Computed values

r2SCAN meta-GGA run on alpha-aluminum oxide (R-3c), Mg at the Al position next to a H interstitial, charge 0, C1 symmetry, atom: the defect's H, with 1 O and 1 Mg as neighbours finished: angle at the hydrogen atom between its bonds to O and Mg = 91 deg, d(H···O) to the closest acceptor that O–H points towards = 1.72 Å, O···O distance to the nearest acceptor that the O–H bond points toward = 2.65 Å, ∠O–H···O (nearest acceptor faced by O–H) = 154 deg